Relaxed structures from a DFT study of Ba on Al's site in GaAlSb2 (P-4m2)

They can include metastable forms and reference structures, such as a clean host or a free molecule. Learned potentials proposed many of the starting structures, and made any amorphous part.

A periodic cell (Al11BaGa12Sb24, charge -1), relaxed in r2SCAN+rVV10 with forces of up to 0.19 eV/Å left:
48
Lattice="-4.3383 -8.6766 -6.1288 4.3383 -8.6766 6.1288 -8.6766 4.3383 6.1288" pbc="T T T"
Al -2.179 -11.172 -3.059
Al -6.605 -6.429 -3.127
Sb -6.54 -8.597 -1.572
Sb -2.114 -4.701 -1.633
Sb -6.477 -4.288 -1.56
Sb -2.22 -13.295 -1.53
Sb -2.195 -9.85 -0.7
Ga -4.234 -4.298 -0.101
Ga -0.063 -12.887 -0.041
Ga -8.694 -8.554 -0.014
Ga -4.425 -8.639 0.025
Ga -8.58 -4.099 0.004
Ga -0.1 -17.206 0.052
Sb -8.494 -1.839 1.414
Sb -0.144 -14.988 1.487
Sb -8.681 -6.373 1.517
Sb -4.345 -6.434 1.481
Sb 0.029 -6.433 1.463
Sb -4.249 -2.14 1.451
Sb 0.014 -2.107 1.525
Sb -4.469 -10.838 1.601
Sb 0.093 -10.815 1.599
Ba -10.741 -3.507 2.893
Al -2.188 -10.813 3.001
Al -6.499 -6.454 3.044
Al -2.142 -6.427 2.979
Al -6.406 -2.079 2.972
Al -2.147 -2.118 3.063
Al -6.592 -10.827 3.167
Sb -2.115 -8.594 4.471
Sb -6.512 -4.248 4.536
Sb 2.174 -8.865 4.568
Sb -6.522 -8.593 4.605
Sb -2.182 -4.295 4.572
Sb -6.501 0.056 4.574
Sb -6.532 -12.963 4.712
Ga -4.245 -8.445 5.992
Ga -0.003 -8.642 6.083
Ga -8.632 -4.3 6.143
Ga -4.356 -4.217 6.104
Ga -8.706 0.075 6.061
Ga -0.043 -4.31 6.151
Sb -0.098 -6.486 7.631
Sb -4.359 -6.383 7.642
Sb -4.342 -2.067 7.641
Al -6.511 -2.392 9.14
Al -2.217 -6.422 9.222
Al -6.447 -6.784 9.271

A periodic cell (Al11BaGa12Sb24, charge +1), relaxed in r2SCAN+rVV10:
48
Lattice="-4.3383 -8.6766 -6.1288 4.3383 -8.6766 6.1288 -8.6766 4.3383 6.1288" pbc="T T T"
Al -6.461 -6.488 -3.188
Ba -2.067 -6.461 -1.814
Sb -6.517 -8.662 -1.624
Sb -6.538 -4.343 -1.591
Sb -2.153 -13.11 -1.503
Sb -2.188 -9.507 -1.196
Sb -2.17 -3.424 -1.128
Ga -4.453 -8.792 0.018
Ga -8.686 -4.267 -0.039
Ga -4.454 -4.202 0.027
Sb -8.594 -6.521 1.368
Sb -4.285 -6.506 1.416
Sb -0.033 -6.51 1.405
Sb -8.833 -2.163 1.514
Sb 0.164 -15.19 1.634
Sb -4.413 -10.919 1.574
Sb 0.016 -10.94 1.564
Sb -4.408 -2.082 1.588
Sb 0.057 -2.074 1.593
Al -10.721 -6.702 2.881
Al -2.187 -10.837 3.043
Al -6.489 -6.539 2.976
Al -2.155 -6.519 3.015
Al -6.646 -2.151 2.986
Al -2.166 -2.17 3.031
Al -6.594 -10.874 3.071
Sb -6.522 -8.678 4.546
Sb -6.531 -4.353 4.498
Sb -2.161 -4.339 4.527
Sb -6.553 0.016 4.531
Sb -6.536 -13.035 4.586
Sb -2.178 -8.673 4.553
Sb 2.185 -8.613 4.629
Ga -4.35 -4.332 6.014
Ga -4.349 -0.017 6.009
Ga -4.349 -8.75 6.067
Ga -0.032 -8.657 6.101
Ga -8.605 -4.493 6.148
Ga -0.03 -4.356 6.103
Ga -8.644 -12.928 6.171
Ga -8.637 -8.776 6.152
Ga -8.589 0.163 6.189
Sb -4.276 -6.508 7.499
Sb -0.011 -6.506 7.627
Sb -4.349 -2.175 7.551
Al -6.419 -6.345 8.985
Al -2.191 -6.484 9.144
Al -6.509 -2.181 9.084

A periodic cell (Al11BaGa12Sb24, atomic moments summing to 0.5 μB), relaxed in r2SCAN+rVV10:
48
Lattice="-4.3383 -8.6766 -6.1288 4.3383 -8.6766 6.1288 -8.6766 4.3383 6.1288" pbc="T T T"
Al -6.468 -6.494 -3.212
Ba -2.061 -6.435 -1.903
Sb -2.148 -13.08 -1.587
Sb -6.524 -8.655 -1.633
Sb -6.539 -4.346 -1.623
Sb -2.169 -9.486 -1.041
Sb -2.162 -3.396 -0.936
Ga -8.684 -4.288 -0.071
Ga -0.026 -17.29 0.015
Ga -4.475 -8.758 0.031
Ga -4.478 -4.253 0.032
Sb -8.627 -6.502 1.387
Sb -0.013 -6.507 1.441
Sb -4.32 -6.51 1.453
Sb -8.806 -2.173 1.472
Sb 0.139 -15.193 1.581
Sb -4.425 -10.914 1.561
Sb 0.049 -10.947 1.555
Sb -4.416 -2.094 1.562
Sb 0.061 -2.074 1.597
Al -2.176 -10.836 3.008
Al -10.739 -6.577 2.958
Al -6.52 -6.537 2.996
Al -2.159 -6.513 3.016
Al -2.177 -2.174 3.02
Al -6.636 -2.138 2.98
Al -6.594 -10.89 3.074
Sb -6.527 -8.687 4.548
Sb -2.163 -8.678 4.534
Sb 2.19 -8.629 4.532
Sb -6.522 -4.34 4.501
Sb -2.164 -4.339 4.535
Sb -6.543 0.019 4.532
Sb -6.56 -13.054 4.584
Ga -4.331 -8.741 6.05
Ga -4.349 -4.344 6.033
Ga -4.345 -0.005 6.02
Ga -8.677 -8.767 6.122
Ga 0.008 -8.669 6.06
Ga 0.006 -4.345 6.068
Ga -8.56 -4.448 6.19
Ga -8.554 0.126 6.22
Sb -4.299 -6.53 7.518
Sb -4.345 -2.173 7.546
Sb -0.006 -6.508 7.586
Al -6.421 -6.474 9.072
Al -2.181 -6.49 9.123
Al -6.495 -2.171 9.098

A periodic cell (Al11BaGa12Sb24, charge +1), relaxed in r2SCAN+rVV10 with forces of up to 0.10 eV/Å left:
48
Lattice="-4.3383 -8.6766 -6.1288 4.3383 -8.6766 6.1288 -8.6766 4.3383 6.1288" pbc="T T T"
Al -6.467 -6.492 -3.16
Ba -2.088 -6.272 -1.776
Sb -6.514 -8.67 -1.602
Sb -6.541 -4.344 -1.563
Sb -2.157 -13.237 -1.49
Sb -2.176 -9.353 -1.413
Sb -2.176 -3.24 -1.043
Ga -4.384 -8.776 -0.038
Ga -8.696 -4.295 -0.009
Ga -12.944 -4.241 0.075
Ga -4.474 -4.151 0.075
Sb -8.6 -6.561 1.39
Sb -4.273 -6.503 1.409
Sb -0.038 -6.517 1.397
Sb -4.376 -10.886 1.537
Sb -0.042 -10.923 1.503
Sb -8.851 -2.19 1.547
Sb 0.1 -2.057 1.648
Sb 0.166 -15.175 1.666
Sb -4.437 -2.054 1.65
Al -10.696 -6.857 2.938
Al -6.557 -10.871 3.049
Al -6.477 -6.545 2.977
Al -2.15 -6.528 3.019
Al -6.673 -2.164 3.032
Al -2.158 -2.167 3.042
Al -2.189 -10.848 3.058
Sb -6.506 -8.69 4.549
Sb -6.528 -4.373 4.518
Sb -2.149 -4.347 4.524
Sb -6.523 -13.025 4.585
Sb -2.172 -8.681 4.564
Sb -6.559 0.009 4.559
Sb 2.183 -8.694 4.69
Ga -4.334 -4.358 6.006
Ga -4.346 -0.049 6.024
Ga -8.637 -8.798 6.142
Ga -4.338 -8.784 6.085
Ga -0.054 -8.643 6.149
Ga -8.666 -4.475 6.09
Ga -0.028 -4.35 6.106
Ga -8.582 0.202 6.223
Sb -4.263 -6.529 7.501
Sb -4.336 -2.218 7.559
Sb -0.019 -6.483 7.656
Al -6.458 -6.432 8.906
Al -6.51 -2.266 9.064
Al -2.197 -6.493 9.172

A periodic cell (Al11BaGa12Sb24, atomic moments summing to 0.5 μB), relaxed in r2SCAN+rVV10 with forces of up to 0.15 eV/Å left:
48
Lattice="-4.3383 -8.6766 -6.1288 4.3383 -8.6766 6.1288 -8.6766 4.3383 6.1288" pbc="T T T"
Al -6.454 -6.479 -3.169
Ba -1.896 -6.748 -1.921
Sb -6.548 -8.628 -1.581
Sb -6.523 -4.326 -1.593
Sb -2.158 -13.072 -1.541
Sb -2.188 -3.695 -1.206
Sb -2.201 -9.704 -0.813
Ga -8.669 -4.261 -0.07
Ga 0 -13.09 0.049
Ga -4.34 -13.004 -0.004
Ga -4.447 -4.219 0.038
Ga -0.015 -17.263 0.066
Ga -4.498 -8.717 0.082
Ga 0.045 -4.183 0.071
Sb -8.655 -6.456 1.423
Sb -8.757 -2.12 1.429
Sb -4.33 -6.457 1.482
Sb -0.026 -6.47 1.455
Sb 0.165 -15.176 1.645
Sb -4.453 -10.891 1.616
Sb 0.067 -10.94 1.631
Sb -4.38 -2.079 1.577
Sb 0.03 -2.07 1.607
Al -2.189 -10.816 3.044
Al -10.773 -6.535 3
Al -6.533 -6.506 3.016
Al -2.165 -6.475 3.034
Al -6.615 -2.117 2.981
Al -6.62 -10.871 3.123
Al -2.175 -2.147 3.072
Sb -2.162 -8.64 4.548
Sb -6.542 -4.312 4.531
Sb -6.566 -13.038 4.622
Sb -6.546 -8.651 4.576
Sb 2.187 -8.581 4.608
Sb -2.162 -4.315 4.574
Sb -6.572 0.037 4.555
Ga -4.335 -8.668 6.048
Ga -0.01 -8.647 6.096
Ga -4.355 -4.297 6.063
Ga -4.382 0.034 6.06
Ga -8.563 -4.457 6.256
Sb -4.303 -6.479 7.549
Sb -0.001 -6.494 7.632
Sb -4.365 -2.134 7.587
Al -6.403 -6.351 9.129
Al -6.52 -2.162 9.128
Al -2.183 -6.47 9.154

A periodic cell (Al11BaGa12Sb24, atomic moments summing to 0.5 μB), relaxed in r2SCAN+rVV10 with forces of up to 0.13 eV/Å left:
48
Lattice="-4.3383 -8.6766 -6.1288 4.3383 -8.6766 6.1288 -8.6766 4.3383 6.1288" pbc="T T T"
Al -6.464 -6.5 -3.194
Ba -2.016 -6.804 -1.934
Sb -2.157 -13.095 -1.573
Sb -6.537 -8.655 -1.606
Sb -6.52 -4.348 -1.606
Sb -2.16 -3.726 -1.285
Sb -2.19 -9.773 -0.822
Ga -8.661 -4.255 -0.065
Ga -0.028 -17.297 0.034
Ga -4.411 -4.248 -0.01
Ga -4.5 -8.781 0.076
Sb -8.643 -6.467 1.404
Sb -4.313 -6.493 1.444
Sb -0.026 -6.508 1.417
Sb -8.781 -2.138 1.472
Sb -4.368 -2.114 1.536
Sb 0.139 -15.197 1.592
Sb 0.067 -10.961 1.599
Sb -4.456 -10.945 1.603
Sb 0.028 -2.107 1.565
Al -2.187 -10.845 3.021
Al -10.775 -6.554 2.962
Al -6.514 -6.525 2.986
Al -2.159 -6.514 3.009
Al -2.169 -2.168 3.036
Al -6.598 -2.135 2.957
Al -6.621 -10.896 3.11
Sb -2.179 -8.674 4.536
Sb -6.518 -4.33 4.495
Sb -2.155 -4.34 4.53
Sb -6.55 0.015 4.536
Sb -6.559 -13.054 4.618
Sb -6.526 -8.67 4.55
Sb 2.178 -8.587 4.579
Ga -4.337 -4.317 6.026
Ga -4.368 0.023 6.045
Ga -8.666 -8.768 6.135
Ga -4.341 -8.701 6.063
Ga -0.018 -8.675 6.067
Ga -0.005 -4.368 6.091
Ga -8.547 -4.484 6.204
Ga -8.63 0.113 6.159
Sb -4.291 -6.486 7.53
Sb -0.009 -6.526 7.608
Sb -4.349 -2.157 7.556
Al -2.18 -6.484 9.145
Al -6.402 -6.336 9.089
Al -6.514 -2.181 9.083

A periodic cell (Al11BaGa12Sb24, charge -1), relaxed in r2SCAN+rVV10:
48
Lattice="-4.3383 -8.6766 -6.1288 4.3383 -8.6766 6.1288 -8.6766 4.3383 6.1288" pbc="T T T"
Al -6.469 -6.566 -3.21
Ba -2.055 -5.701 -2.431
Sb -2.18 -12.99 -1.561
Sb -6.503 -8.677 -1.566
Sb -6.479 -4.418 -1.626
Sb -2.141 -8.774 -1.464
Sb -2.182 -3.063 -0.632
Ga -8.65 -4.465 -0.125
Ga -0.03 -13.14 -0.025
Ga -4.33 -8.784 -0.018
Ga -0.012 -8.817 0.037
Ga -4.439 -4.286 0.084
Ga 0.058 -4.248 0.12
Sb -8.671 -6.588 1.45
Sb -8.723 -2.325 1.353
Sb 0.055 -15.287 1.46
Sb 0.011 -10.979 1.538
Sb -4.378 -10.918 1.525
Sb -4.326 -6.562 1.458
Sb -0.02 -6.549 1.45
Sb -4.47 -2.115 1.638
Sb 0.095 -2.094 1.657
Al -6.556 -10.904 3.039
Al -2.179 -10.887 3.036
Al -6.51 -6.56 2.999
Al -2.167 -6.52 3.012
Al -6.688 -2.195 3.044
Al -2.189 -2.168 3.047
Al -10.736 -6.481 3.116
Sb -6.547 -13.088 4.544
Sb -6.532 -8.721 4.55
Sb -2.158 -8.692 4.529
Sb 2.147 -8.512 4.524
Sb -6.565 -4.397 4.556
Sb -2.191 -4.359 4.558
Sb -6.583 -0.02 4.573
Ga -4.321 -8.81 6.046
Ga -4.353 -0.072 6.048
Ga -0.014 -8.698 6.103
Ga 4.298 -8.72 6.078
Ga -4.382 -4.422 6.062
Ga -0.019 -4.37 6.088
Sb -4.374 -6.614 7.572
Sb -0.031 -6.533 7.611
Sb -4.357 -2.237 7.573
Al -2.214 -6.552 9.128
Al -6.528 -2.052 9.099
Al -6.501 -6.386 9.166

A periodic cell (Al11BaGa12Sb24, charge -1), relaxed in r2SCAN+rVV10 with forces of up to 0.15 eV/Å left:
48
Lattice="-4.3383 -8.6766 -6.1288 4.3383 -8.6766 6.1288 -8.6766 4.3383 6.1288" pbc="T T T"
Al -6.472 -6.473 -3.166
Al -2.151 -10.956 -3.037
Ba -1.849 -7.285 -2.398
Sb -2.184 -13.181 -1.565
Sb -6.542 -8.607 -1.552
Sb -6.49 -4.33 -1.581
Sb -2.154 -4.211 -1.452
Sb -2.195 -9.906 -0.598
Ga -8.642 -4.216 -0.072
Ga -0.027 -13.02 0.018
Ga -8.727 -8.574 -0.039
Ga -4.344 -4.224 -0.009
Ga -0.01 -4.177 0.027
Ga -0.045 -17.269 0.055
Ga -4.462 -8.708 0.09
Sb -8.633 -1.996 1.319
Sb -0.003 -6.44 1.429
Sb -8.703 -6.389 1.482
Sb -4.341 -6.44 1.474
Sb -4.336 -2.089 1.533
Sb 0.087 -15.137 1.551
Sb -4.491 -10.898 1.64
Sb 0.023 -2.068 1.598
Sb 0.098 -10.919 1.653
Al -2.194 -10.837 3.027
Al -6.526 -6.465 3.007
Al -2.149 -6.449 2.985
Al -6.56 -2.079 2.959
Al -6.649 -10.86 3.146
Al -2.171 -2.119 3.078
Sb -2.136 -8.616 4.487
Sb -6.555 -4.272 4.523
Sb -6.566 -13.025 4.639
Sb 2.178 -8.691 4.594
Sb -6.553 -8.614 4.561
Sb -2.174 -4.309 4.562
Sb -6.563 0.059 4.565
Ga -4.301 -8.54 5.975
Ga -0.013 -8.642 6.087
Ga -4.366 -4.253 6.06
Ga -0.014 -4.328 6.123
Ga -8.585 -4.417 6.251
Sb -0.018 -6.492 7.626
Sb -4.335 -6.426 7.573
Sb -4.373 -2.098 7.593
Al -6.534 -2.272 9.122
Al -6.398 -6.515 9.248
Al -2.191 -6.455 9.153

A periodic cell (Al11BaGa12Sb24, charge -1), relaxed in r2SCAN+rVV10:
48
Lattice="-4.3383 -8.6766 -6.1288 4.3383 -8.6766 6.1288 -8.6766 4.3383 6.1288" pbc="T T T"
Al -6.485 -6.498 -3.233
Ba -2.108 -6.507 -1.919
Sb -2.142 -13.042 -1.656
Sb -6.54 -4.342 -1.652
Sb -6.53 -8.649 -1.643
Sb -2.138 -9.61 -0.809
Sb -2.143 -3.398 -0.836
Ga -8.671 -4.285 -0.088
Ga -0.033 -13.073 -0.023
Ga -4.478 -8.723 0.028
Ga -4.481 -4.29 0.015
Sb -8.652 -6.479 1.401
Sb 0.113 -15.184 1.543
Sb -4.446 -10.904 1.544
Sb 0.082 -10.923 1.547
Sb -4.362 -6.501 1.48
Sb 0.013 -6.49 1.482
Sb -8.808 -2.172 1.47
Sb -4.432 -2.112 1.532
Sb 0.063 -2.079 1.592
Al -2.173 -10.835 2.96
Al -6.548 -6.53 3.016
Al -2.172 -6.508 3.007
Al -10.757 -6.445 3.017
Al -2.193 -2.172 2.995
Al -6.629 -2.128 2.973
Al -6.593 -10.905 3.082
Sb -2.165 -8.687 4.509
Sb 2.193 -8.652 4.475
Sb -6.502 -4.322 4.506
Sb -2.157 -4.332 4.523
Sb -6.526 0.018 4.533
Sb -6.571 -13.067 4.593
Sb -6.535 -8.692 4.554
Ga -4.323 -8.736 6.044
Ga 0.022 -8.689 6.025
Ga -4.328 -4.345 6.036
Ga 0.033 -4.328 6.031
Ga -4.336 0.007 6.031
Ga 4.272 -8.631 6.131
Ga -8.516 -4.385 6.212
Ga -8.532 0.094 6.223
Sb -4.304 -6.535 7.526
Sb -0.007 -6.507 7.541
Sb -4.336 -2.172 7.545
Al -6.412 -6.562 9.121
Al -2.168 -6.493 9.11
Al -6.474 -2.168 9.114

A periodic cell (Al11BaGa12Sb24, charge +1), relaxed in r2SCAN+rVV10:
48
Lattice="-4.3383 -8.6766 -6.1288 4.3383 -8.6766 6.1288 -8.6766 4.3383 6.1288" pbc="T T T"
Al -6.413 -6.575 -3.2
Al -2.222 -10.988 -3.009
Sb -6.429 -4.433 -1.662
Sb -6.604 -8.665 -1.553
Sb -2.173 -4.532 -1.585
Sb -2.212 -13.145 -1.475
Sb -2.374 -9.325 -0.922
Ga -8.617 -4.333 -0.219
Ga -4.302 -4.31 -0.072
Ga -0.052 -17.295 0.043
Ga -0.098 -4.248 -0.024
Ga -0.066 -13.068 0.071
Ga -0.018 -8.706 0.147
Ga -4.641 -8.637 0.184
Sb -7.922 -1.965 0.834
Sb -8.744 -6.393 1.516
Sb -0.017 -6.441 1.502
Sb -4.223 -2.155 1.474
Sb 0.178 -15.202 1.578
Sb -4.441 -10.893 1.602
Sb 0.027 -10.91 1.606
Sb -4.396 -6.421 1.556
Sb -0.006 -2.14 1.558
Al -2.177 -6.461 3.011
Ba -9.921 -3.071 3.004
Al -6.361 -2.073 3.021
Al -2.203 -10.856 3.06
Al -6.618 -10.841 3.105
Al 2.133 -6.583 3.057
Al -6.58 -6.443 3.056
Al -2.136 -2.19 3.11
Al 2.174 -10.961 3.173
Sb -6.577 -13.02 4.596
Sb 2.159 -8.736 4.599
Sb -6.64 -8.622 4.562
Sb -2.172 -8.635 4.551
Sb -2.236 -4.353 4.622
Sb -6.616 -4.269 4.58
Sb -6.6 0.066 4.571
Ga -4.441 -8.376 5.971
Ga -0.006 -8.644 6.105
Ga -0.066 -4.341 6.139
Ga -4.421 -4.233 6.128
Ga -4.443 0.095 6.09
Sb 0.006 -6.508 7.639
Sb -4.399 -2.065 7.626
Sb -4.405 -6.39 7.665
Al -2.179 -6.469 9.139

A periodic cell (Al11BaGa12Sb24, atomic moments summing to 0.5 μB), relaxed in r2SCAN+rVV10:
48
Lattice="-4.3383 -8.6766 -6.1288 4.3383 -8.6766 6.1288 -8.6766 4.3383 6.1288" pbc="T T T"
Al -6.44 -6.513 -3.187
Al -2.197 -11.049 -3.031
Sb -6.579 -8.622 -1.561
Sb -2.168 -4.528 -1.555
Sb -6.465 -4.372 -1.627
Sb -2.202 -13.205 -1.501
Sb -2.283 -9.611 -0.782
Ga -8.655 -4.305 -0.175
Ga -4.316 -4.28 -0.057
Ga -0.065 -4.228 -0.026
Ga -0.076 -17.28 0.053
Ga -0.057 -13.026 0.061
Ga 0.04 -8.707 0.146
Ga -4.549 -8.634 0.112
Sb -8.109 -1.973 0.961
Sb -8.728 -6.4 1.499
Sb -4.376 -6.418 1.513
Sb 0.011 -6.425 1.468
Sb -4.27 -2.129 1.488
Sb 0.136 -15.162 1.565
Sb -4.473 -10.863 1.602
Sb 0.039 -10.891 1.636
Sb 0.003 -2.119 1.561
Al 2.137 -6.64 3.046
Al -6.553 -6.457 3.031
Al -2.153 -6.415 2.973
Al -6.428 -2.085 3.013
Al -6.627 -10.847 3.121
Al -2.224 -10.82 3.053
Ba -10.092 -3.136 3.147
Al -2.152 -2.143 3.091
Al 2.198 -11.005 3.168
Sb -2.145 -8.57 4.481
Sb -6.601 -13.022 4.609
Sb 2.152 -8.779 4.591
Sb -6.616 -8.615 4.566
Sb -6.583 -4.279 4.56
Sb -2.217 -4.313 4.595
Sb -6.578 0.07 4.558
Ga -4.366 -8.393 5.919
Ga -0.027 -8.64 6.092
Ga -0.053 -4.323 6.136
Ga -4.397 -4.246 6.115
Ga -4.42 0.088 6.085
Sb -0.002 -6.494 7.625
Sb -4.392 -6.413 7.64
Sb -4.393 -2.082 7.621
Al -2.182 -6.462 9.134

A periodic cell (Al23BaGa24Sb48, charge -1), relaxed in r2SCAN+rVV10 with forces of up to 0.10 eV/Å left:
96
Lattice="8.6766 0 -12.2576 4.3383 13.0149 -6.1288 8.6766 4.3383 12.2576" pbc="T T T"
Al 10.847 6.516 -15.303
Al 10.883 10.839 -15.286
Sb 10.83 13.05 -13.802
Sb 10.843 8.676 -13.74
Ga 8.669 8.674 -12.214
Ga 13.001 8.665 -12.198
Ga 8.683 13.014 -12.233
Ga 12.944 12.995 -12.2
Sb 8.505 2.357 -10.788
Sb 8.696 6.51 -10.7
Sb 12.992 6.499 -10.694
Sb 8.654 10.85 -10.695
Sb 17.361 15.201 -10.743
Sb 12.906 10.809 -10.629
Al 6.522 6.498 -9.17
Al 15.193 10.825 -9.225
Al 15.197 15.158 -9.201
Al 10.845 6.294 -9.127
Al 10.776 10.684 -9.1
Al 6.5 10.883 -9.129
Sb 10.851 4.011 -7.784
Sb 10.865 12.909 -7.651
Sb 15.206 12.99 -7.662
Sb 6.513 4.338 -7.618
Sb 10.826 8.508 -7.608
Sb 6.52 8.685 -7.63
Sb 15.186 8.679 -7.649
Sb 6.508 13.05 -7.555
Ga 8.777 4.333 -6.192
Ga 12.932 4.328 -6.196
Ga 4.369 4.317 -6.073
Ga 13.017 8.649 -6.12
Ga 4.364 8.707 -6.093
Ga 8.675 8.681 -6.09
Ga 13.036 13.001 -6.143
Ga 17.365 13.014 -6.124
Ga 8.755 13.154 -6.096
Sb 4.346 2.149 -4.554
Sb 8.692 2.185 -4.61
Sb 4.341 6.519 -4.585
Sb 8.71 6.494 -4.621
Sb 13.028 6.474 -4.616
Sb 12.997 10.843 -4.62
Sb 4.383 10.9 -4.56
Sb 8.665 10.904 -4.583
Sb 17.356 10.857 -4.592
Sb 13.131 15.171 -4.619
Sb 17.411 15.184 -4.59
Al 6.539 2.046 -3.068
Al 6.551 6.335 -3.118
Al 10.869 6.512 -3.065
Al 15.18 6.483 -3.059
Al 10.843 10.857 -3.051
Al 15.157 10.861 -3.091
Ba 6.536 13.903 -3.141
Al 2.174 2.167 -3.016
Al 6.532 10.517 -2.999
Al 15.257 15.163 -3.045
Sb 6.57 4.227 -1.569
Sb 15.127 8.697 -1.579
Sb 10.873 13.059 -1.551
Sb 10.865 4.33 -1.541
Sb 15.171 4.307 -1.524
Sb 2.171 4.358 -1.505
Sb 6.507 8.385 -1.463
Sb 10.832 8.683 -1.515
Sb 15.189 13 -1.5
Sb 6.52 11.822 -0.657
Ga 4.412 4.428 -0.081
Ga 17.282 8.764 -0.077
Ga 8.711 4.321 -0.005
Ga 13.012 4.337 0.011
Ga 17.282 4.46 0.045
Ga 8.688 8.658 0.048
Ga 12.997 8.69 0.004
Ga 13.017 13.028 0.022
Ga 8.771 12.986 0.066
Sb 4.531 2.363 1.468
Sb 8.658 6.477 1.546
Sb 12.925 6.518 1.521
Sb 13.037 10.853 1.544
Sb 8.802 10.806 1.638
Sb 13.021 15.196 1.563
Al 6.627 2.215 3.018
Al 15.091 6.55 3.027
Al 6.495 6.489 3.086
Al 10.804 6.468 3.096
Al 10.834 15.153 3.068
Al 10.943 10.777 3.177
Sb 6.513 4.333 4.634
Sb 10.848 4.306 4.644
Sb 10.874 13.004 4.64
Sb 10.874 8.609 4.684
Ga 8.668 4.342 6.159
Ga 8.667 8.671 6.153
Sb 8.691 6.512 7.689

A periodic cell (Al23BaGa24Sb48, charge -1), relaxed in r2SCAN+rVV10 with forces of up to 0.12 eV/Å left:
96
Lattice="8.6766 0 -12.2576 4.3383 13.0149 -6.1288 8.6766 4.3383 12.2576" pbc="T T T"
Al 10.846 6.519 -15.307
Al 10.878 10.847 -15.286
Sb 10.834 13.051 -13.797
Sb 10.844 8.678 -13.747
Ga 8.675 8.68 -12.215
Ga 12.999 8.668 -12.197
Ga 8.683 13.017 -12.235
Ga 12.947 12.991 -12.196
Sb 8.493 2.353 -10.799
Sb 8.689 6.507 -10.71
Sb 12.992 6.494 -10.696
Sb 8.649 10.852 -10.699
Sb 17.357 15.191 -10.741
Sb 12.916 10.808 -10.626
Al 6.524 6.499 -9.169
Al 15.197 10.825 -9.215
Al 15.189 15.161 -9.203
Al 10.836 6.314 -9.128
Al 10.774 10.687 -9.11
Al 6.498 10.888 -9.131
Sb 10.856 4.032 -7.784
Sb 10.866 12.899 -7.653
Sb 15.204 12.994 -7.662
Sb 6.516 4.336 -7.615
Sb 10.826 8.526 -7.604
Sb 6.518 8.686 -7.635
Sb 15.192 8.671 -7.641
Sb 6.511 13.058 -7.563
Ga 8.779 4.337 -6.196
Ga 12.933 4.325 -6.188
Ga 4.369 4.32 -6.072
Ga 13.018 8.647 -6.118
Ga 4.368 8.711 -6.093
Ga 8.671 8.676 -6.09
Ga 13.035 13.007 -6.143
Ga 17.364 13.01 -6.124
Ga 8.758 13.149 -6.096
Sb 4.357 2.148 -4.559
Sb 8.683 2.184 -4.617
Sb 4.344 6.516 -4.585
Sb 8.706 6.482 -4.62
Sb 13.026 6.47 -4.615
Sb 12.991 10.842 -4.63
Sb 4.376 10.902 -4.562
Sb 8.681 10.892 -4.587
Sb 17.35 10.852 -4.59
Sb 13.135 15.17 -4.615
Sb 17.407 15.177 -4.594
Al 6.539 2.047 -3.059
Al 6.55 6.343 -3.111
Al 10.865 6.507 -3.067
Al 15.177 6.485 -3.058
Al 15.149 10.864 -3.094
Ba 6.507 13.927 -3.109
Al 2.178 2.175 -3.027
Al 6.535 10.526 -3.002
Al 10.851 10.854 -3.045
Al 15.258 15.164 -3.039
Sb 6.566 4.232 -1.569
Sb 15.126 8.7 -1.582
Sb 10.865 4.326 -1.539
Sb 15.166 4.305 -1.528
Sb 2.172 4.359 -1.513
Sb 6.509 8.399 -1.458
Sb 10.835 8.674 -1.516
Sb 15.195 12.995 -1.498
Sb 10.877 13.053 -1.544
Sb 6.521 11.822 -0.657
Ga 4.411 4.427 -0.082
Ga 17.283 8.765 -0.083
Ga 8.707 4.319 -0.008
Ga 13.012 4.336 0.013
Ga 17.282 4.462 0.037
Ga 13 8.682 0.006
Ga 13.022 13.025 0.024
Ga 8.694 8.656 0.053
Ga 8.772 12.98 0.072
Sb 4.542 2.357 1.461
Sb 8.658 6.468 1.544
Sb 12.926 6.51 1.524
Sb 13.04 10.845 1.541
Sb 8.804 10.797 1.643
Sb 13.018 15.189 1.561
Al 6.63 2.214 3.023
Al 15.091 6.552 3.032
Al 6.495 6.488 3.087
Al 10.802 6.477 3.097
Al 10.831 15.153 3.067
Al 10.946 10.777 3.177
Sb 6.511 4.331 4.638
Sb 10.848 4.313 4.637
Sb 10.877 13.003 4.64
Sb 10.876 8.612 4.683
Ga 8.672 4.338 6.159
Ga 8.674 8.671 6.158
Sb 8.686 6.504 7.686
